DFT results

formula & space group & system & method & remark & result \\
\hline
low-density amorphous InGaZnO$_{4}$ (5.24 g/cm³) & - & In atom (bonded to 5 O at 2.05 to 2.30 Å), quenched sample no. 2, free of defects & DFT-r2SCAN & such values missed their lab check, which had only other elements; a learned potential made the glass & indium-115 quadrupolar coupling C_Q 254 MHz; quadrupolar asymmetry 0.73 \\
amorphous Al$_{2}$O$_{3}$ film surface with an areal OH density of 7.2/nm² & - & reaction O-H* + MoO2Cl2 → O-MoO2Cl* + HCl at a full inhibitor layer of CF3C2H4SH (bound by CF3C2H4SH + OH* → C3H4SF3* + H2O; 2.7 per nm²), less one molecule per cell,, supercell area 1.11 nm², p$_{gas}$ = 10 Pa & transition-state theory on r2SCAN+rVV10 & not checked against measurements; from a constrained structure, not a true saddle; one patch of a glass that a learned potential made; the slab has a lower form; with estimated vibrations & log10 of the net turnover frequency in s⁻¹ at 250 °C, neglecting competing reactions 0.5; log10 of the net turnover frequency in s⁻¹ at 400 °C, neglecting competing reactions 0.4; log10 of the net turnover frequency in s⁻¹ at 550 °C, neglecting competing reactions 0.3 \\
otherwise clean Si(001)-2×1, with its top three layers of Ge & - & reaction Cl* + H* → HCl(g) (recombinative desorption) at the two atoms of one dimer (Ge-Cl and Ge-H), 2.36 nm² supercell & HSE06-D3(BJ)//r2SCAN+rVV10 & not checked against measurements & ΔE$_{rxn}$ (separated products) 1.84 eV; reaction energy with products still adsorbed 1.84 eV; ΔE$_{des}$ of the gaseous product 0.00 eV \\
β-Si3N4(0001) with 6.0 NH2 and 6.0 NH per nm² & - & reaction Hf-N-H* + AlMe3 → Hf-N-AlMe2* + CH4 (next cycle's ligand exchange; following N-H* + HfCl4 → N-HfCl3* + HCl and then N-HfCl3* + NH3 → N-HfCl2(NH2)* + HCl and then N-HfCl2(NH2)* + NH3 → N-HfCl(NH2)2* + HCl and then N-HfCl(NH2)2* + NH3 → N-Hf(NH2)3* + HCl; the grafted Hf is bonded to one N and two NH2 of the surface), 1.50 nm² cell & transition-state theory on RPBE//r2SCAN+rVV10 & r2SCAN+rVV10 missed its lab check on barriers & log10 r (r in s⁻¹ per free site), from the gas phase at 1 Torr and 400 °C -4.4; lg(k/s⁻¹), adsorbed state → TS, at 100 °C -3.2; lg(k/s⁻¹), adsorbed state → TS, at 200 °C 0.1; lg(k/s⁻¹), adsorbed state → TS, at 300 °C 2.2; lg(k/s⁻¹), adsorbed state → TS, at 400 °C 3.7 \\
amorphous indium-zinc oxide (5:1 In:Zn) & - & O atom (bonded to 3 In and 1 Zn; 3.55 Å from the defect) at an O vacancy holding two H (charge +2; as one H on metal and a hydroxyl; the missing O was bonded to 3 In; nearest metals In at 2.1 Å, In at 2.1 Å, In at 2.3 Å, In at 3.4 Å and In at 3.6 Å) & LAK on r2SCAN geometries & such values missed their lab check; a learned potential made the glass; includes a lasting rearrangement of the glass & ¹⁷O NMR quadrupolar coupling parameter C_Q -0.72 MHz \\
CHF$_{3}$ adsorbed on α-cristobalite SiO$_{2}$(101) with 2.4 × 10¹⁴ OSiMe3 and 2.4 × 10¹⁴ OH per cm² & - & adsorbed without dissociation, 0.61/nm² & r2SCAN+rVV10 & one of several forms of this termination & E$_{def}$,surf 0.02 eV; energy cost of distorting the adsorbate from its free geometry to its adsorbed geometry 0.00 eV; adsorbate-surface interaction energy relative to the deformed fragments -0.43 eV; change in nonlocal dispersion energy on adsorption -0.25 eV; change in zero-point vibrational energy on adsorption 0.03 eV; highest harmonic vibrational frequency of the adsorbate 3148 cm^-1 \\
gas-phase electron-impact dissociative ionization GaBr$_{3}$(CO) + e⁻ → Br⁺ + GaBr$_{2}$(CO) + 2e⁻ & - & - & B2GP-PLYP-D3(BJ)//ωB97X-D3(BJ) & not checked against measurements & thermodynamic energy threshold E$_{thr}$ at 0 K 15.29 eV \\
wurtzite GaN & P63mc & Na on Ga's site, net spin 2 μB at charge 0 and 1 μB at charge -1 & HISS & such values missed their lab check & E(q = 0, R$_{eq}$ of q = -1) − E(q = 0, R$_{eq}$ of q = 0) 0.68 eV; HR factor, q = 0, starting at the q = -1 geometry 16; effective mode energy in charge state 0, one-dimensional 0/-1 configuration coordinate 37 meV; E(q = -1, R$_{eq}$ of q = 0) − E(q = -1, R$_{eq}$ of q = -1) 0.74 eV; HR factor, q = -1, starting at the q = 0 geometry 17; effective mode energy in charge state -1, one-dimensional 0/-1 configuration coordinate 40 meV \\
aqueous ligand exchange [TiCl$_{2}$(H$_{2}$O)$_{4}$]²⁺ + Cl⁻ → [TiCl$_{3}$(H$_{2}$O)$_{3}$]⁺ + H$_{2}$O & - & - & ωB97M-V/SMD//B3LYP-D4 with 12 explicit outer waters plus a DLPNO-CCSD(T) correction found without them & the same calculation in ωB97M-V/SMD missed its lab check; the method's mean absolute error on like measurements is 2.3 log units & log K for binding at 25 °C 3.8 \\
N(CH$_{3}$)$_{2}$ adsorbed on Si-terminated t-WSi$_{2}$(112) & - & - & rev-vdW-DF2 & - & total net Bader charge summed over the adsorbate atoms -0.73 e; adsorption-induced work function shift Δφ for a surface area of 1.24 nm² per adsorbate -0.38 eV; highest harmonic wavenumber of the adsorbate 3007 cm^-1 \\
amorphous In-Ga-Zn oxide (In:Ga:Zn = 1:3:6) & - & Zn atom (bonded to 5 O; 3.65 Å from the defect) at interstitial H (charge +1; as a hydroxyl; nearest metals Zn at 2.4 Å, Zn at 2.5 Å, Zn at 2.5 Å, Zn at 2.6 Å and Ga at 2.8 Å) & DFT-r2SCAN & not checked against measurements; a learned potential made the glass; without the cell's charged background, about 0.2 eV higher per unit of positive charge; with the core hole its sign may differ & initial-state Zn 1s core-level binding energy shift relative to the Zn average in the defect-free film 0.41 eV; Zn 1s binding energy shift in the initial-state approximation, relative to the same atom without the defect 0.15 eV \\
vacancy on an inner site of S in free-standing monolayer TiS3 & - & - & rev-vdW-DF2 & such values missed their lab check & (2+/+) charge transition level above the VBM -0.60 eV; (2+/+) charge transition level below the CBM 0.90 eV; charge-state transition energy E(+2/+1) on the absolute vacuum scale -6.18 eV \\
(2×1)-reconstructed Si(100) carrying one F on every dimer atom & - & etch step F2(g) → F (on a further Si) + F (on its neighbour Ge and a further Si), with the surface's Ge-Si parted (the first reaction of F2 near the Si-Ge dimer bond of (*Ge)2(*GeF)SiF; Ge in place of three of the site's Si neighbours), 1.18 nm² supercell & r2SCAN+rVV10 & - & F-F interatomic distance at the saddle point, a bond the reaction breaks 1.43 angstrom; minimum possible magnitude of the TS imaginary frequency 133 cm^-1 \\
the aqueous equilibrium [Pt(H2O)4]²⁺ + SO4²⁻ ⇌ [Pt(SO4)(H2O)3] + H2O & - & ligand, in any protonation state: sulfate & r2SCAN-D4/SMD//B3LYP-D4 with 12 explicit outer waters & the same calculation in ωB97M-V/SMD missed its lab check; the method's mean absolute error on like measurements is 1.9 log units & log K for binding at 25 °C 4.4 \\
cubic AlP & No. 216 & extrinsic stacking fault (ESF) on (111) & PBEsol on r2SCAN geometries & - & electron potential-energy step across the fault, towards the cation face 0.064 eV \\
clean (100) surface of TiN & - & full inhibitor layer of 1-octanethiol (bound by OctSH → C8H17S* + ½ H2), 1.78 nm² surface unit cell, packing density 5.6 molecules/nm² & optB88-vdW//r2SCAN+rVV10 & r2SCAN+rVV10 missed its lab check on layers' densities and losses; the layer may not be full & mean reaction energy, ΔE$_{rxn}$, per molecule -1.99 eV; re-adsorption reaction energy of the least strongly bound molecule -2.05 eV \\
the reaction CH3CH2CHCH2* → CH3CHCHCH2* + H* on Rh(111) & - & - & r2SCAN+rVV10//rev-vdW-DF2 & not checked against measurements; the slab's lower magnetic state isn't used & ΔE$_{r}$ (each adsorbed species calculated separately) -0.54 eV \\
isolated W adatom on W(110) with 0.25 ML of Pt substituted into the surface layer & - & - & RPBE & the same calculation in r2SCAN+rVV10 missed its lab check on metal adatoms; the added element's arrangement is assumed & E$_{ads}$ (vs. isolated atom, negative = bound) -6.521 eV \\
freestanding (100)-oriented rutile TiO$_{2}$ (P42/mnm) film 6 cation layers thick & - & 2×2 supercell, 3 HF adsorbed on each surface per 54 Å² cell & r2SCAN+rVV10 & not checked against measurements & interlayer relaxation between cation layers 1 and 2 relative to the bulk (numbered from the surface, averaged over both faces) 0.2 %; interlayer relaxation between cation layers 2 and 3 relative to the bulk (numbered from the surface, averaged over both faces) 0.9 %; interlayer relaxation between cation layers 3 and 4 relative to the bulk (numbered from the surface, averaged over both faces) 0.0 % \\
cubic Nb & No. 229 & isolated 2.97 nm thick (111) slab, number of atomic layers N = 31 & RPBE on rescaled r2SCAN geometries & not checked against measurements & formation energy per atom relative to the parent bulk crystal at 0 K 0.170 eV atom⁻¹; excess energy normalized by the nominal surface area at 0 K 2.18 J m⁻² \\
amorphous indium-zinc oxide (1:2 In:Zn) & - & O atom (bonded to 3 In and 1 Zn; 2.97 Å from the defect) at interstitial H (charge +1; as a hydroxyl; nearest metals Zn at 2.5 Å, In at 2.5 Å, In at 2.7 Å, In at 2.7 Å and In at 2.8 Å) & LAK on r2SCAN geometries & such values missed their lab check; a learned potential made the glass & ¹⁷O NMR quadrupolar coupling parameter C_Q 2.42 MHz \\
HF adsorbed on bare Ag(111) & - & coverage 0.87 per nm², intact & rev-vdW-DF2 & the same calculation in r2SCAN+rVV10 missed its lab check & E$_{slab}$+ads − E$_{slab}$ − E$_{ads}$,free -0.15 eV \\
interstitial N$_{2}$ molecule in amorphous In-Ga-Zn oxide (In:Ga:Zn = 3:1:1) & - & mean for sites next to voids, Fermi energy at the conduction band edge, with respect to gaseous N$_{2}$ & DFT-HSE06 & a learned potential made the glass; not checked against measurements; without dispersion & defect formation energy, q = 0 1.22 eV \\
N_O defect in a-In-Ga-O (In/Ga = 3/1) & - & - & HSE06 (relaxed in HSE06) & a learned potential made the glass; not checked against measurements, and a related check on crystals missed & standard deviation over sites of the effective correlation energy U 0.52 eV \\
Ag solute at the Σ13(320)[001] symmetric tilt grain boundary of fcc Cu & - & substituted for Cu, areal solute concentration 4.34 atoms/nm² & DFT-r2SCAN & - & minimum Ag-Cu distance 2.68 angstrom; Bader charge of the Ag solute -0.08 e; change in grain boundary normal expansion with respect to the clean boundary 0.19 angstrom \\
surface reaction CH$_{3}$OH* + F* ⟶ CH$_{3}$O* + HF* on the Mo(110) slab & - & - & RPBE//rev-vdW-DF2 & a lower minimum lies just before the saddle & activation energy relative to the separately adsorbed reactants 0.52 eV \\
the reaction cyclo[CCH(O)CH2CH2CCHCH2CH]* → CCHCH2CHCCH2CH2CHO* on Ru(0001) & - & - & rev-vdW-DF2 & not checked against measurements & ΔE$_{r}$ (each adsorbed species calculated separately) -0.59 eV \\
wurtzite GaN with Zn on 8.33% of the cation sites and Ti on 8.33% of the cation sites & - & (0001) film at -2% biaxial strain, one quasi-random Ga40Zn4Ti4N48 cell, single domain & DFT-r2SCAN & the same calculation in r2SCAN+rVV10 missed its lab check & piezoelectric strain coefficient d$_{33}$,f of a clamped thin film, normal to the film plane 1.33 pm/V \\
Pca2₁ ZrO$_{2}$ with 6.25% Sr on cation sites, compensated by vacancies on 3.12% of O sites & - & (111) film, -2% biaxial strain, Zr$_{30}$Sr$_{2}$O$_{62}$ SQS cell, single domain, axis 1 = long axis, axis 3 ∥ P (fluorite reference) & DFT-PBEsol & not checked against measurements & e31 -0.05 C m⁻²; e32 -2.11 C m⁻²; e15 0.14 C m⁻²; e24 0.73 C m⁻² \\
(2×2)-O_fcc/Ir(111) at θ_O = 0.25 & - & surface O atom (bonded to Ir, and to C of the adsorbate; 0.8 Å above the adsorbate-free surface's top heavy atom) beside intact adsorbed CF3COOH, surface concentration Γ = 0.98 nm⁻² & RPBE ΔSCF on r2SCAN+rVV10 geometries & its lab check passed, but had no case like this; at best metastable, as a reacted form is lower; a bond of the surface opens & O 1s core-level binding energy relative to E$_{F}$ (calibrated against one experimental peak) 530.38 eV \\
amorphous indium-gallium oxide (1:1 In:Ga) & - & O atom (bonded to 1 In and 2 Ga; 3.58 Å from the defect) at an O vacancy holding one H (charge -1; as H on metal; the missing O was bonded to 3 In; nearest metals In at 1.7 Å, In at 1.9 Å, In at 2.4 Å, Ga at 3.4 Å and In at 3.4 Å) & DFT-r2SCAN & such values missed their lab check; a learned potential made the glass; metals trap two of the electrons, and in HSE06 such forms are almost never as stable as charge +1 & ¹⁷O NMR quadrupolar coupling parameter C_Q -4.41 MHz; quadrupolar asymmetry 0.82 \\
gas-phase reaction Hf(NMe2)4(AsH3) → Hf(NMe2)4 + AsH3 & - & - & ωB97M(2)//PBE0-D3(BJ) & not checked against measurements; a ligand is only loosely held & bond dissociation energy at 298 K (as an enthalpy) 13.4 kJ mol⁻¹ \\